DFT results

Formula  Space group  System  Theory  Result
RuIr3Co  -  (001)-oriented slab, about 10 Å thick (on the ordered crystal's own axes)  DFT (PBEsol)  a 2.694 angstrom; cell length b 9.737 angstrom; mean distance to the closest neighbouring atom 2.569 angstrom; thickness between the outermost atoms 8.159 angstrom
Ca3N2  R-3c  Zn substituting for Ca, 1 in 18  r2SCAN meta-GGA  a 6.138 angstrom; lattice parameter c 16.44 angstrom; ⟨dNN⟩ (dopant site, 4-fold coordination) 2.475 angstrom; per-atom volume change ΔV/V0 -1.612 %
Ti2RuNiGe2  Pmn21  Si substituting for Ge (next to 1 Ni, 3 Ru and 5 Ti), 1 in 8  r2SCAN meta-GGA  a 3.809 angstrom; cell length b 6.283 angstrom; lattice parameter c 7.226 angstrom; ⟨dNN⟩ (dopant site, 9-fold coordination) 2.522 angstrom; per-atom volume change ΔV/V0 -0.719 %
Sr3NBi  P6_3/mmc  S substituting for N, 1 in 6  r2SCAN meta-GGA  a 7.376 angstrom; lattice parameter c 6.553 angstrom; ⟨dNN⟩ (dopant site, 6-fold coordination) 2.845 angstrom; per-atom volume change ΔV/V0 4.084 %